DFT results

With vdW-DF2, we obtain for Au_{Zn} in Ti3WZn2 [P4/mmm, tetragonal] (substituted fraction x = 1/8) a D(E) averaged from about 0.4 eV below to about 0.4 eV above EF of 0.922 states/eV per atom.

Calculations on Ca_{Mg} in MgLa2PtO6 [P21/c, monoclinic] (substituted fraction x = 1/4) with DFT-HSE06 yield an a of 5.591 angstrom, a lattice parameter b of 5.735 angstrom, a lattice constant c of 9.740 angstrom, an average distance from the dopant site to its 6 nearest neighbors of 2.201 angstrom and a per-atom volume change ΔV/V0 of 2.867 %.

With r²SCAN+D3(BJ), we obtain for neutral V_{Ti} in TiTaNb2C3 [R3m, rhombohedral] (pure-element reservoirs, 28-atom supercell) a defect formation energy of 6.9 eV.

With HISS+SOC, we obtain for Sr4BiTe2Br [I4/mmm, tetragonal] a calculated smallest valence-to-conduction band gap at the same k-point of 1.370 eV.

Calculations on a (110) surface slab of NiAl5 (film thickness ~8 Å) with DFT (LDA) yield a work function of 4.6 eV.

With DFT-HSE06, we obtain for BeZn2SeTe2 [P3m1, trigonal] a formation energy of -0.6 eV/atom.

With DFT-PBEsol, we obtain for the (11-20) Al4P3As surface [P3m1, trigonal] (thickness t = 3.9 Å) an EA of 3.8 eV.

Calculations on neutral V_{S} (next to 3 Cr) in TaCr3S8 [R-3m, rhombohedral] (24 atoms/cell) with DFT-PBEsol yield a D(E) averaged from about 0.4 eV below to about 0.4 eV above EF of 0.467 states/eV per atom, a spin polarization near the Fermi level of 46.43 %, a total magnetic moment per cell of 15.47 Bohr magnetons and a highest spin magnetic moment among all atomic sites of 2.423 Bohr magnetons.

With PET-OMat-S (machine-learned potential), we obtain for Ge_{C} (next to 1 Si, 2 Ti and 1 W) in WTi2SiC4 [Pm, monoclinic] (substituted fraction x = 1/16) a substitution energy of 1.9 eV.

With MACE-MPA-0 (machine-learned potential), we obtain for CoAg4Cu3 [P3m1, trigonal] a Voigt–Reuss–Hill shear modulus of 35.20 GPa, a Hill-averaged Young's modulus of 95.05 GPa, an elastic constant C11 of 168.8 GPa, an elastic constant C12 of 101.3 GPa, an elastic constant C13 of 62.14 GPa and an elastic constant C33 of 167.4 GPa.

Calculations on the (100) BaMnP surface [P4/nmm, tetragonal] (thickness t = 5.7 Å) with DFT-r2SCAN yield a work function of 2.7 eV.

With DFT-PBEsol, we obtain for Ta2Co2Al [P4/mbm, tetragonal] a D(E) averaged from about 0.2 eV below to about 0.2 eV above EF of 0.609 states/eV per atom.

With N12, we obtain for a two-dimensional structure of SnGeSe4 [C2/c, monoclinic] (thickness 1 layer) (remark: doubtful: it includes the strain energy of another functional's geometry) a formation energy of -0.2 eV/atom.

With LAK, we obtain for a neutral Sr-on-Pb antisite in SrYPb6 [Fm-3m] (32-atom cell) a D(E) averaged from about 0.4 eV below to about 0.4 eV above EF of 0.423 states/eV per atom.

With DFT-PBEsol, we obtain for Bi substituting for Ge in Ni9Ge2As [P4/mmm] (1 in 8) (remark: doubtful: the average over energy may be far from the value at the Fermi level itself, and can even change the other way) a D(E) averaged from about 0.4 eV below to about 0.4 eV above EF of 0.671 states/eV per atom.

With DFT-HSE06, we obtain for the (100) Mn3Co4Ga surface [I4/mmm, tetragonal] (thickness t = 9.9 Å) a work function of 4.4 eV.

Calculations on Au4GeBi2 [P21/m, monoclinic] with DFT-HSE06 yield a calculated band gap Eg of 0.0 eV.

Calculations on PdPtSb2 [P-3m1, trigonal] with DFT-HSE06 yield a D(E) averaged from about 0.4 eV below to about 0.4 eV above EF of 0.389 states/eV per atom.

Calculations on S substituting for Te (next to 1 Hg and 3 Mg) in MgHg3SeTe3 [R3m] (1 in 12) with SOGGA yield a substitution energy of -0.7 eV.

With LC-ωPBE, we obtain for CsRbCdSnTe4 [I222, orthorhombic] (remark: doubtful: it includes the strain energy of another functional's geometry) an excess enthalpy over a mechanical mixture of I-42m Rb2CdSnTe4 and I-42m Cs2CdSnTe4 of 3.011 meV atom⁻¹.

Calculations on the (11-20) In3GaN4 surface [R-3m, rhombohedral] (thickness t = 8.0 Å) with vdW-DF2 (remark: doubtful: it includes the strain energy of another functional's geometry) yield a surface energy per unit area of 0.9 J/m².

Calculations on Ta6Mo3W2Co [Immm] with PET-OMat-S (machine-learned potential) yield an average volume per atom of 17 Å³ per atom.

With OFR2, we obtain for Ni4CuAuAl10 [C2, monoclinic] (remark: doubtful: it includes the strain energy of another functional's geometry) a formation energy of -0.3 eV/atom.

Calculations on Ca3Ir2Si4 [C2/m, monoclinic] with DFT (LDA) yield a D(E) averaged from about 0.4 eV below to about 0.4 eV above EF of 0.416 states/eV per atom.